{"formula": "ZrB2", "sg": "P6/mmm", "case": "Ti interstitial migration", "xc": "r2SCAN", "Q_Bader(Ti), lowest-energy state [e]": 0.80, "m_Ti, lowest-energy state [μ_B]": 0, "defect relaxation volume in the ground state [Å³]": 24.4, "nearest titanium-zirconium separation in the lowest-energy state [Å]": 1.93, "nearest titanium-boron separation in the lowest-energy state [Å]": 2.12}
{"formula": "bimolecular gas-phase insertion step SiHCl + MoCl4 → Mo(SiHCl2)Cl3", "xc": "PW6B95-D3(BJ)//ωB97X-D3(BJ)", "remark": "the same calculation in ωB97M-V missed its lab check on transition metals' reaction enthalpies", "ΔHr(T = 298 K) [kJ mol⁻¹]": -206.7}
{"formula": "Cl-Ge(100)(2×1) with one Ge-Cl bond on each dimer atom", "case": "one impact of a neutral 25 eV Ar atom, at normal incidence, aiming point 0.1 Å from the highest-lying atom (Cl), impact line 0.10 Å from Cl 2.0 Å higher than the top and 0.69 Å from Ge at the top, slab temperature 0 K, depths taken below the host's highest atom, negative above it", "xc": "r2SCAN molecular dynamics", "remark": "one trajectory, not a mean", "r(projectile–nearest atom) at t = 1.2 fs [Å]": 3.68, "r(projectile–nearest atom) at t = 7.1 fs [Å]": 3.03, "r(projectile–nearest atom) at t = 13 fs [Å]": 2.38, "r(projectile–nearest atom) at t = 19.3 fs [Å]": 1.79, "r(projectile–nearest atom) at t = 25.9 fs [Å]": 1.57, "r(projectile–nearest atom) at t = 40.2 fs [Å]": 2.42}
{"formula": "oxygen vacancy with an added fluorine atom near the interface of orthorhombic HfO2(100) deposited on amorphous SiO2", "case": "0.3 Å beyond interface 1, inside orthorhombic HfO2", "xc": "r2SCAN", "remark": "one site in one model; shallow levels aren't counted", "stable charge across the gap of orthorhombic HfO2 [e]": 1}
{"formula": "Ru(0001) with one hcp-bound O atom per four top-layer Ru atoms (2×2 periodicity)", "case": "C atom (in C2H6N; bonded to 3 H and N; C-N 1.46 Å) of the adsorbed product of the step Ti(NMe2)4 → Ti(NMe2)3* + NMe2*, surface coverage 0.99 nm⁻²", "xc": "r2SCAN ΔSCF on r2SCAN+rVV10 geometries", "remark": "not checked against measurements; the product may have lower forms", "core-level C 1s binding-energy shift (relative to C bonded to 3 H and N in gaseous Ti(NMe2)4, a mean over 8 such atoms, after adding the adsorbate-free surface's work function) [eV]": -0.10, "initial-state part of the C 1s shift (relative to C bonded to 3 H and N in gaseous Ti(NMe2)4, a mean over 8 such atoms, after adding the adsorbate-free surface's work function) [eV]": 2.39, "final-state (screening) part of the C 1s shift (relative to C bonded to 3 H and N in gaseous Ti(NMe2)4, a mean over 8 such atoms, after adding the adsorbate-free surface's work function) [eV]": -2.49}
{"formula": "fluorite CaF2", "case": "Na_{Ca}-F_{i} pair, defect charge of 0", "xc": "r2SCAN", "Q_F (Bader, single atom at r = 3.2 Å from the defect centre) [e]": -0.84, "Q_Ca (Bader, single atom at r = 3.4 Å from the defect centre) [e]": 1.68, "mean Bader charge on 2 Ca atoms at 3.6 Å from the defect centre [e]": 1.69, "mean Bader charge on 2 F atoms at 3.8 Å from the defect centre [e]": -0.85, "Q_F (Bader, single atom at r = 4.0 Å from the defect centre) [e]": -0.85, "Q_F (Bader, single atom at r = 4.1 Å from the defect centre) [e]": -0.75}
{"formula": "Hf-O bond cleavage in Hf(OH)3-OHf(OH)3 by (COOH)2(aq), with Hf(OH)3-OHf(OH)3 as a model cluster for HfO2", "case": "3 added explicit waters, c(etchant) = 1 mol/L, via initial addition of the new group to the metal", "xc": "ωB97M-V/C-PCM//B3LYP-D4", "remark": "this method missed its lab check; the change with temperature is unreliable; the metal has fewer neighbors than in many solids, so may react far more easily than its film; the metal may hold too few waters; ωB97M-V's barriers on metals are below measured ones; forms with a further bridge, which can be much lower, were left out", "log10 of the per-bond transition state theory rate in s⁻¹ at 80 °C in 1 M etchant": 4.7}
{"formula": "oxygen vacancy in amorphous In–Ga–Zn–O (In:Ga:Zn = 2:1:2)", "case": "161-atom supercell, sample 6", "xc": "HSE06 (relaxed in HSE06) + transition-state theory with r2SCAN prefactors", "remark": "a learned potential made the glass; not checked against measurements; corrected for the glass's own relaxation", "log10 of the pre-exponential factor of the diffusion coefficient in cm²/s, q = +2, from 100 to 400 °C": -2.1}
{"formula": "aqueous binding of C3H2O4²⁻ to [Sr(H2O)9]²⁺ yielding [Sr(C3H2O4)(H2O)7] + 2 H2O", "case": "ligand, in any protonation state: malonate", "xc": "ωB97M-V/SMD//B3LYP-D4 with 12 explicit outer waters", "remark": "this method missed its lab check; the method's mean absolute error on like measurements is 2.5 log units", "log10 of the stability constant at 25 °C": 2.5, "ΔG°_rxn(25 °C) [kJ mol⁻¹]": -14.0}
{"formula": "W at the coincidence interface of Ir(111) with Ta-terminated WC-type TaN(0001)", "case": "one solute atom per 1.02 nm², matched at 16:13 surface cells, rotated by 13.9°, TaN strained by 2.7% and 2.7%", "xc": "r2SCAN", "remark": "not checked against measurements; an idealized interface, with no sites tried inside the TaN; the host has moments that may be an artifact; the conductor would break within itself first", "ΔE_seg^s, bulk Ir substitutional site → Ir fracture surface (negative if segregation is favored) [eV]": -0.24}
{"formula": "GaN", "case": "Mg_{Ga}-Vac_{N} pair, spin-polarized, total moment 0 μB at charge state +2 and 1 μB at charge state +1", "xc": "HSE06 + one-dimensional multiphonon theory", "remark": "one charge is never the lowest (negative U); such values missed their lab check badly, and real capture can be far faster", "direct multiphonon-emission cross section for valence-band hole capture at room temperature, q = +1 [cm²]": 1.2e-17, "direct multiphonon-emission cross section for valence-band hole capture at 150 K, q = +1 [cm²]": 3.2e-18, "direct multiphonon-emission cross section for valence-band hole capture at 450 K, q = +1 [cm²]": 2e-17, "hole capture coefficient Cp at room temperature by direct multiphonon capture, initial charge state +1 [cm³/s]": 1.2e-10, "thermal activation energy of σp near 300 K, hole capture by the defect in charge state +1 [eV]": 0.04}
{"formula": "Si(001)-2×1 with adsorbed H on all spectator sites", "case": "band of the Ge-C stretch of CH3 bonded to Ge (one mode per cell) at the reacting site after the step SiH3CH3(g) → SiH3* + CH3* (at the two atoms of one dimer (bare Ge and bare Ge)), A_cell = 2.4 nm²", "xc": "PBEsol", "remark": "the product may have lower forms", "average bond length for the stretching mode [Å]": 1.966}